Simulation summary

Q: What does LDA give for Sn3Si5 (space group #160)?
A: The E_form is 0.15 eV atom⁻¹.

Task: estimate the MACE-MPA-0 (machine-learned potential) result for RhAl5 (space group #123).
Answer: cell volume per atom 15.6 Å3/atom

Task: estimate the HISS+SOC result for Na2HgSiS4 (space group #121).
Answer: theoretical band-gap energy 2.92 eV

Q: What does vdW-DF3-opt2 give for SrSnZnSb2 (space group #36)?
A: The theoretical band-gap energy is 0.00 eV.

Task: estimate the PBEsol result for CdZn3S4 (space group #160) (at 3 GPa).
Answer: cell volume per atom 19.7 Å3/atom

Q: What does rVV10 give for SnBrI3 (space group #4) (remark: doubtful)?
A: The harmonic average of the effective mass of holes over crystal directions is 1.279 m_0.

Q: What does PBEsol give for Y4TeSe3F4 (space group #8)?
A: The bulk elastic modulus is 69 GPa.

Task: estimate the PBEsol0 result for CsNaCdS2 (space group I-4m2).
Answer: cell volume per atom 27.0 Å3/atom